Calculated properties

wurtzite aluminum nitride [P6_3mc], Ca–Ge complex (Ca_Al–Ge_Al), charge +1, spin 1/2, about C1 symmetry, nucleus: N with 4 Al at 1.86 to 1.91 Å, 2.78 Å from the atom with the most spin
functional: r2SCAN on HSE06 geometries
¹⁴N nuclear quadrupole coupling constant: -0.11 MHz
integrated spin magnetization in the atom's Voronoi volume: 0.060 electrons